Simulation summary

cubic CdSn$_{3}$Te$_{4}$ [Pm-3m, no. 221] / MACE-MPA-0 (machine-learned potential) / cell volume per atom: 31.9 Å^3/atom
tetragonal AuCu$_{4}$Zn$_{4}$ [I4/mmm, no. 139] / DFT-HSE06 / cell volume per atom: 13.7 Å^3/atom
triclinic ordered Hf$_{4}$Al$_{0.5}$Ga$_{1.5}$S [P1, no. 1] / PET-OMAD-S (machine-learned potential) / cell volume per atom: 18.5 Å^3/atom
InAl4Sb5 [I-4m2] / DFT-HSE06 / cell volume per atom: 30.4 Å^3/atom
monoclinic CdSnAsSb [Cc, no. 9] / PET-MAD-S 1.6+D3(BJ) (machine-learned potential) / cell volume per atom: 30.9 Å^3/atom
monoclinic Li$_{10}$ZnAgCu$_{2}$ [C2, no. 5] / DFT-HSE06 / cell volume per atom: 16.0 Å^3/atom
tetragonal ordered HgS$_{0.4}$Se$_{0.4}$Te$_{0.2}$ [I-4m2, no. 119] / PET-MAD-S 1.6 (machine-learned potential) / cell volume per atom: 29.3 Å^3/atom
FrCdP [P4/nmm] / DFT-HSE06 (remark: doubtful: the cell may not be fully relaxed) / cell volume per atom: 31.9 Å^3/atom